Computed values

[rev-vdW-DF2] α-quartz SiO2(10-10) with 7.6 vicinal silanols per nm², ordered monolayer of the silanetriol C6H8O3Si (O-H* + R-Si(OH)3 → O-Si(OH)2R* + H2O, R = phenyl), 3.82 molecules per nm², 2 per cell (remark: this kind of calculation missed its lab check; such tilts were far too large; the silanes aren't cross-linked): avg. tail tilt vs. surface normal = 24 °
[r2SCAN ΔSCF on r2SCAN+rVV10 geometries] hydroxyl-terminated monoclinic ZrO2 (-111) (terminal OH: 2.3 nm⁻², bridging OH: 2.3 nm⁻², H2O: 2.3 nm⁻²), surface O atom (bonded to H and Zr, and to Zn of the adsorbate; level with the adsorbate-free surface's top heavy atom) beside the adsorbed product of the step O-H* + ZnEt2 → O-ZnEt* + C2H6, at a coverage of 0.75/nm² (remark: its lab check passed, but had no case like this; the product may have lower forms): binding energy Eb of the oxygen 1s level with respect to the vacuum level of the surface without adsorbates (calibrated to one measured line) = 535.91 eV, oxygen 1s core-electron binding energy shift (ΔCEBE) from the same level in the substrate = 1.40 eV, O 1s XPS shift due to initial-state effects, measured from the substrate's own peak = 0.11 eV, core-hole screening contribution to the O 1s BE shift relative to the substrate signal = 1.29 eV
[DFT (r2SCAN)] amorphous indium gallium zinc oxide with an atomic ratio of In:Ga:Zn = 3:1:1, O atom (bonded to 4 In; 3.61 Å from the defect) at an O vacancy (charge +2; the missing O was bonded to 4 In; nearest metals In at 2.2 Å, In at 2.5 Å, In at 2.6 Å, In at 2.7 Å and In at 3.1 Å) (remark: not checked against measurements; a learned potential made the glass; without the cell's charged background, about 0.2 eV higher per unit of positive charge; with the core hole its sign may differ): initial-state O 1s core-level shift (CLS) from the mean O binding energy in the defect-free film = 0.23 eV, defect-induced initial-state shift in the O 1s binding energy of the same atom = 0.22 eV
[rev-vdW-DF2] reaction (MeCp)* → cyclo[C(CH2)CHCHCHCH]* + H* on Si-terminated ZrSi2(021) (axes c < a < b): C-H bond length in the transition state (breaking bond) = 1.68 Å, modulus of the imaginary harmonic frequency of the transition structure on a rigid slab = 730 cm⁻¹, Bader charge on the adsorbate in the transition state (net) = -1.22 e, ΔZPE‡ (forward) = -0.16 eV
[PBEsol ΔSCF on HSE06 geometries] (111)Si/Si3N4 structure, N atom (bonded to 1 H at 1.01 Å and 2 Si at 1.69 to 1.73 Å; 3.2 Å from the defect's centre; 5.0 Å into the amorphous Si3N4 from the other interface) at an N vacancy (charge 0; spin moment 1 μB; 4.2 Å into the amorphous Si3N4 from the interface) in a stack (remark: atoms' shifts narrowly missed their lab check; one small model of the interface; atoms move off their sites): N 1s binding-energy shift excluding final-state screening, vs. the same atom with no defect = -1.98 eV, final-state contribution to the N 1s core-level shift relative to the same atom without the defect = 0.09 eV
[DFT (r2SCAN)] rock salt MgO, substitutional Ni on the Mg site, lowest-energy structure taken separately for each charge (remark: the supercell may bias an open shell's anisotropy; not checked against measurements): (dE_f/dε_∥)_min over orientations, (001) biaxial strain, tension positive, q = -1, EF = E_VBM = -105 meV/%, maximum dE_f/dε over defect orientations for biaxial tensile strain in the (001) plane, q = -1, EF at the VBM = -22 meV/%, strain derivative of the defect formation energy for uniaxial stress along [110] (tensile strain positive), charge state -1, EF at the VBM, minimum over defect orientations = -50 meV/%, max ∂E_form/∂ε for [110] uniaxial stress, tension positive, maximum taken over orientations, charge state q = -1, εF = VBM = -11 meV/%
[r2SCAN on HSE06 geometries] hafnon (HfSiO4), substitutional P on the Si site next to H at an interstitial site, charge -1, spin 1/2, about C1 symmetry, nucleus: H with 1 P at 1.40 Å, part of the defect, 1.4 Å from the atom with the most spin (remark: this charge is never the stable one): ¹H Fermi contact coupling = 90.6 MHz, ¹H anisotropic hyperfine constant b (A∥ = a + 2b) = 7.08 MHz, spin-up minus spin-down electron count in the atom's Voronoi cell = 0.079 electrons
[DFT (r2SCAN)] zinc blende SiC, substitutional Sc on the Si site, spin state with total moment 1 μB for defect charge 0 and 0 μB for defect charge -1 (remark: such values missed their lab check): ħΩ (charge 0, 0/-1 configuration coordinate) = 42 meV, E(q = -1, Req of q = 0) − E(q = -1, Req of q = -1) = 0.41 eV, Huang–Rhys factor in charge state -1, starting from the geometry of charge state 0 = 7.5, ħΩ (charge -1, 0/-1 configuration coordinate) = 48 meV, emission bandwidth at 0 K for electron capture by a center of charge 0 = 0.39 eV